First-principles data

| compound | system | theory | average distance between the defect B atom and 3 neighboring C atoms [angstrom] | total magnetic moment (spin contribution) [Bohr magnetons] |
|---|---|---|---|---|
| cubic diamond (C) | Al-B pair (AlC–BC), q = +1, near-C_3v geometry | r2SCAN meta-GGA | 1.519 | 1 |